Simulation summary

Calculations on a neutral vacancy on the selenium sublattice in triclinic KAuCdSe2 (P-1) (30-site supercell, all Δμ = 0 relative to the elemental phases) with LDA (remark: doubtful: it includes the strain energy of another functional's geometry) yield a defect formation energy of 2.1 eV.
With r²SCAN+SOC, we obtain for a neutral vacancy on the magnesium sublattice (next to 3 Au, 5 Ca and 4 Mg) in monoclinic Ca2Mg3Au2Ga (Cm) (48-site supercell, all Δμ = 0 relative to the elemental phases) (remark: doubtful: it includes the strain energy of another functional's geometry) a defect formation energy of 1.4 eV.
With LDA, we obtain for a neutral interstitial lithium atom in tetragonal In2Ga3As4Sb (I-4m2) (30-site supercell, all Δμ = 0 relative to the elemental phases) (remark: doubtful: it includes the strain energy of another functional's geometry) a defect formation energy of -0.2 eV.
Calculations on a neutral Mg interstitial in KNaMg2P2 (P4mm) (24-atom cell, from the pure elements) with PBEsol yield a defect formation energy of 2.5 eV.
Calculations on neutral antisite platinum on the zirconium sublattice in trigonal Zr2PtS6 (P-3m1) (36-site supercell, all Δμ = 0 relative to the elemental phases) with rVV10 yield a defect formation energy of 4.7 eV.
With PBEsol, we obtain for a neutral interstitial carbon atom in tetragonal CoNi2Sb (P4/mmm) (32-site supercell, all Δμ = 0 relative to the elemental phases) a defect formation energy of 0.3 eV.
With HSE06, we obtain for a neutral Y vacancy (site 3 of 4) in Y6ScInN8 (P2/m) (32-atom cell, from the pure elements) (remark: doubtful: it includes the strain energy of another functional's geometry) a defect formation energy of 10.9 eV.
Calculations on a neutral C interstitial in NbW2Mo8 (C2/m) (33-atom cell, from the pure elements) with SOGGA (remark: doubtful: it includes the strain energy of another functional's geometry) yield a defect formation energy of 0.9 eV.
With HSE06, we obtain for a neutral Bi vacancy in Sr2AlBiO6 (P21/c) (40-atom cell, from the pure elements) (remark: doubtful: two programs disagree under PBEsol) a defect formation energy of 9.3 eV.
Calculations on a neutral Te vacancy (site 7 of 7) in Pb3CdSn3Te7 (P1) (28-atom cell, from the pure elements) with HSE06 (remark: doubtful: it includes the strain energy of another functional's geometry) yield a defect formation energy of 2.2 eV.
Calculations on a neutral vacancy on the aluminum sublattice (5-fold site) in tetragonal La2CuGa4Al3 (P-4m2) (30-site supercell, all Δμ = 0 relative to the elemental phases) with r²SCAN+rVV10 (remark: doubtful: it includes the strain energy of another functional's geometry) yield a defect formation energy of 0.4 eV.
Calculations on neutral antisite aluminum on the tin sublattice in tetragonal La5Al2Sn (I4/mcm) (32-site supercell, all Δμ = 0 relative to the elemental phases) with r²SCAN+SOC yield a defect formation energy of 1.5 eV.
With HSE06, we obtain for a neutral vacancy on the platinum sublattice in tetragonal La2YPt2 (P4/mbm) (30-site supercell, all Δμ = 0 relative to the elemental phases) (remark: doubtful: it includes the strain energy of another functional's geometry) a defect formation energy of 2.8 eV.
Calculations on a neutral vacancy on the aluminum sublattice (next to 8 Al, 1 Mo and 3 Ta) in monoclinic TaMoCuAl8 (Cm) (33-site supercell, all Δμ = 0 relative to the elemental phases) with PBEsol yield a defect formation energy of 2.3 eV.
Calculations on a neutral Ga vacancy (site 3 of 6) in Ga6NAs4Sb (Cm) (36-atom cell, from the pure elements) with HSE06 (remark: doubtful: it includes the strain energy of another functional's geometry) yield a defect formation energy of 1.9 eV.
With PET-MAD-S 1.6 (machine-learned potential), we obtain for a neutral interstitial hydrogen atom in hexagonal Sc5Sn3 (P63/mcm) (Sn-rich limit, 32-atom supercell) a defect formation energy of -0.5 eV.
With r2SCAN, we obtain for a neutral vacancy on the copper sublattice (site 2 of 2) in tetragonal TaRhCu2 (I-4m2) (36-site supercell, all Δμ = 0 relative to the elemental phases) a defect formation energy of 1.5 eV.
Calculations on a neutral vacancy on the selenium sublattice (site 3 of 5) in monoclinic Hf4SnSe10 (C2/m) (30-site supercell, all Δμ = 0 relative to the elemental phases) with HSE06+D3(BJ) (remark: doubtful: it includes the strain energy of another functional's geometry) yield a defect formation energy of 3.4 eV.
With HSE06+D3(BJ), we obtain for a neutral vacancy on the hafnium sublattice (next to 6 S) in trigonal Hf2Sn3S4Se6 (P3m1) (45-site supercell, all Δμ = 0 relative to the elemental phases) (remark: doubtful: it includes the strain energy of another functional's geometry) a defect formation energy of 9.7 eV.
Calculations on a neutral vacancy on the palladium sublattice in rhombohedral BaPd2Al (R-3m) (52-site supercell, all Δμ = 0 relative to the elemental phases) with MS0 (remark: doubtful: it includes the strain energy of another functional's geometry) yield a defect formation energy of 1.5 eV.
Calculations on a neutral vacancy on the arsenic sublattice in tetragonal RuAsO4 (I41md) (24-site supercell, all Δμ = 0 relative to the elemental phases) with r2SCAN yield a defect formation energy of 2.9 eV.
Calculations on a neutral vacancy on the aluminum sublattice (next to 8 Al and 4 Ti) in tetragonal TiAl2 (I41/amd) (Ti-rich limit, 24-atom supercell) with SevenNet-0 (machine-learned potential) yield a defect formation energy of 0.9 eV.
Calculations on a neutral Co-on-Hf antisite in HfRh2Co (P4/mmm) (32-atom cell, from the pure elements) with MACE-MPA-0 (machine-learned potential) yield a defect formation energy of 3.0 eV.
Calculations on a neutral vacancy on the selenium sublattice (site 2 of 3) in trigonal In4Se3S (P-3m1) (48-site supercell, all Δμ = 0 relative to the elemental phases) with optB88-vdW (remark: doubtful: it includes the strain energy of another functional's geometry) yield a defect formation energy of 1.9 eV.
With HSE06, we obtain for neutral antisite hafnium on the tantalum sublattice (site 2 of 5) in monoclinic HfTa7C8 (P2/m) (32-site supercell, all Δμ = 0 relative to the elemental phases) (remark: doubtful: it includes the strain energy of another functional's geometry) a defect formation energy of -0.8 eV.
With PET-OMAD-S (machine-learned potential), we obtain for neutral antisite silver on the gold sublattice (site 2 of 3) in tetragonal Ba2Au4AgSi3 (P-4m2) (30-site supercell, all Δμ = 0 relative to the elemental phases) a defect formation energy of 0.5 eV.
With MACE-MPA-0 (machine-learned potential), we obtain for a neutral vacancy on the tin sublattice (site 2 of 4) in trigonal Sn4Ge11Si (P3m1) (48-site supercell, all Δμ = 0 relative to the elemental phases) a defect formation energy of -0.4 eV.
With r2SCAN, we obtain for a neutral Cd-on-Hg antisite (site 2 of 3) in Cd2Hg3STe4 (Cm) (30-atom cell, from the pure elements) a defect formation energy of -0.7 eV.
Calculations on a neutral Al vacancy in La2Au2Al (P4/mbm) (30-atom cell, from the pure elements) with r2SCAN yield a defect formation energy of 1.2 eV.
With HSE06, we obtain for a neutral vacancy on the silver sublattice (site 2 of 4) in monoclinic Ag8Al3 (C2/m) (Al-rich limit, 33-atom supercell) (remark: doubtful: it includes the strain energy of another functional's geometry) a defect formation energy of 0.7 eV.
Calculations on a neutral H interstitial in Ba2In7Al (P-4m2) (40-atom cell, from the pure elements) with PBEsol yield a defect formation energy of 0.3 eV.
Calculations on neutral antisite hafnium on the gallium sublattice in hexagonal Hf3Ti7Ga3Sb3 (P-62m) (32-site supercell, all Δμ = 0 relative to the elemental phases) with r2SCAN yield a defect formation energy of 2.6 eV.